At the r2SCAN+D3(BJ) level, the (010) surface of Al3B2P4As [Cm] (5.3 Å film) shows an E_vac − E_CBM of 5.24 eV.

At the r2SCAN level, neutral hydrogen at an interstitial site in rhombohedral Pb₂AsI [R3m, rhombohedral] (28-atom host supercell) shows a density of electronic states g(E) within roughly 0.4 eV on either side of the Fermi level of 0.162 states/eV per atom.

According to HSE06, a neutral Ti vacancy (site 4 of 5) in Ti5Al11 [P4mm] (32-atom cell) has a density of electronic states g(E) within roughly 0.4 eV on either side of the Fermi level of 0.312 states/eV per atom.

According to HISS, a (101̄0)-oriented surface of trigonal Cs₃F₂Cl [P3̄m1, trigonal] (t_film = 7.6 Å) has an E_vac − E_CBM of 1.01 eV.

According to HSE12, a (100)-oriented surface of monoclinic Ta-Mo compound Ta₅Mo [C2/m, monoclinic] (t_film = 4.9 Å) has a density of electronic states g(E) within roughly 0.2 eV on either side of the Fermi level of 0.327 states/eV per atom.

At the r2SCAN level, a neutral vacancy on the yttrium sublattice in rhombohedral YIn₃Te₄ (yttrium indium telluride) [R3̄m, rhombohedral] (vs. pure elements, 32 atoms/cell) shows a defect formation enthalpy ΔH_f of 3.80 eV.

According to r2SCAN, a (101)-oriented surface of tetragonal Nb-Sn compound NbSn₂ [I4/mcm, tetragonal] (t_film = 10.8 Å) has a calculated bandgap of 0.00 eV. Experimentally, bulk NbSn2 (Fddd) has a band gap of 0 eV (a metal, no gap).

According to r2SCAN, monoclinic In₃AlGaP₂As₃ [Pm, monoclinic] has a ΔE_f of -0.42 eV/atom.

At the HSE06 level, a (101̄1)-oriented surface of rhombohedral Ir-Rh-In compound IrRh₂In₄ [R3̄m, rhombohedral] (t_film = 3.8 Å) shows a work function of 3.64 eV.

According to PBEsol, orthorhombic Sc₅PS₄ [Immm, orthorhombic] has a ΔE_f of -1.95 eV/atom.

At the r2SCAN level, a (110)-oriented surface of cubic Nb-W-Mo compound Nb₂WMo [F4̄3m, cubic] (t_film = 9.0 Å) shows a work function of 4.53 eV.

According to rev-vdW-DF2, zinc substituting for aluminum (site 3 of 3) in tetragonal Y-Rh-Al compound Y₂RhAl₈ [P4/mmm, tetragonal] (Zn doping level: 3.12%) has a density of electronic states g(E) within roughly 0.4 eV on either side of the Fermi level of 0.298 states/eV per atom.

At the PBEsol level, the (110) surface of MoFe2Al [Fm-3m] (8.2 Å film) (remark: not the ground state) shows a net spin moment of 0.17 μB/atom.

At the TM level, Mo substituting for W in WCrMn4 [F-43m] (1 in 4) (remark: doubtful: it includes the strain energy of another functional's geometry) shows a substitutional energy of 0.07 eV.

According to PET-MAD-S 1.6 (machine-learned potential), Sb substituting for P (next to 1 B) in Al2BP2As [P3m1] (1 in 18) has a substitutional energy of 2.21 eV.

According to HSE06, neutral antisite cobalt on the silicon sublattice in orthorhombic Fe₂Co₅Si (iron cobalt silicide) [Pbam, orthorhombic] (32-atom host supercell) has a density of electronic states g(E) within roughly 0.4 eV on either side of the Fermi level of 0.219 states/eV per atom, a spin polarization near the Fermi level of -0.34 %, a total magnetic moment per cell of 60.88 μB and a maximum site-projected spin moment of 3.248 μB.

At the BLYP level, the (111) surface of Pd2Ni6N [Fm-3m] (4.2 Å film) shows a work function of 4.63 eV.

According to LAK, phosphorus substituting for oxygen in rhombohedral lanthanum gallate [R3̄c, rhombohedral] (P doping level: 16.7%) has a calculated widest band gap in the vicinity of the Fermi level of 1.148 eV and a calculated energy gap between occupied and unoccupied states of 0.022 eV. When undoped LaGaO3 (orthorhombic perovskite, Pnma) is measured, the band gap is 4.4 eV.

At the r2SCAN level, a (010)-oriented surface of monoclinic InAl₃As₃Sb [Cm, monoclinic] (t_film = 4.2 Å) shows a calculated lowest direct band-gap energy E_dir of 2.249 eV.

At the r2SCAN+rVV10 level, monoclinic red lead [P2₁/c, monoclinic] (remark: doubtful) shows a directional harmonic mean hole mass ⟨1/m_h*⟩⁻¹ of 1.940 m_e.

At the MS-PBEl level, chlorine substituting for selenium in trigonal Sn₃SeTe₂ [P3̄m1, trigonal] (substitution level 1/4) (remark: doubtful) shows a substitutional energy of 0.33 eV.

According to LDA, ZrCu4Zn [F-43m] has a density of electronic states g(E) within roughly 0.4 eV on either side of the Fermi level of 0.362 states/eV per atom.

According to r2SCAN, bismuth substituting for silicon in orthorhombic Ti₅Ge₂Si [Fmmm, orthorhombic] (substitution level 1/4) has an a of 9.401 angstrom, a b-axis lattice constant of 9.400 angstrom, a c-axis lattice parameter of 11.73 angstrom, a doped-site bond distance d_avg, averaged over the 10 nearest neighbours of 2.895 angstrom and a ΔV/V (per-atom volumes) of 2.400 %.

According to vdW-DF-cx, niobium substituting for tungsten in D019 WCo₃ [P6₃/mmc, hexagonal] (substitution level 1/6) has a density of electronic states g(E) within roughly 0.4 eV on either side of the Fermi level of 0.893 states/eV per atom, a spin polarization near the Fermi level of -4.27 %, a total magnetic moment per cell of 3.755 μB and a maximum site-projected spin moment of 0.257 μB.